Calculated properties

When a (11-20)-oriented surface of rhombohedral CrNaSe2 (R-3m) (5.6 Å slab) is calculated with PBEsol, the E_vac − E_F is 4.00 eV. We ran SevenNet-l3i5 (machine-learned potential) on cubic AlMn3Ni4 (Im-3m) and found that its shear modulus (VRH average) is 38.67 GPa, its E_Hill is 107.4 GPa, its largest normal-mode wavenumber at the simulation cell's Brillouin-zone center is 297.2 1/cm, its energy relative to the composition-weighted average of NiAl and NiMn in their Pm-3m forms is 2.513 meV atom⁻¹ and its VRH Poisson's ratio is 0.389. When a (001)-oriented surface of rock-salt CSi (Fm-3m) (4.1 Å slab) is calculated with PBE, the E_surf is 1.39 J/m^2. In the lab, CSi (hexagonal, P63mc) shows a mean surface energy of 3 J/m². When nitrogen-site sulfur (next to 6 Sc) in cubic ordered Sc0.75Al0.25N (Pm-3m) (1 out of 16) is calculated with PBE, the computed widest DOS gap near the Fermi level E_F is 0.418 eV and the computed energy of the lowest unoccupied state relative to the highest occupied state is 0.000 eV. When monoclinic Au2I2PTe3 (Pm) is calculated with PET-OMat-S (machine-learned potential), the Debye temperature from elastic constants is 125.1 K. We ran PBEsol on a (11-20)-oriented surface of rhombohedral CdSb2Sn (R3m) (9.3 Å slab) and found that its E_surf is 0.40 J/m^2. We ran r2SCAN on a (11-20)-oriented surface of rhombohedral CIn2Te (R3m) (8.0 Å slab) and found that its IP is 5.02 eV. When rhenium-site iron in rhombohedral BaO3Re (R-3m) (25% Fe-doped, at a (111) biaxial strain of +1.5% (ordered structure's axes)) is calculated with PBE+U (remark: doubtful), the density of states within about 0.4 eV of the Fermi energy is 0.365 states/eV per atom.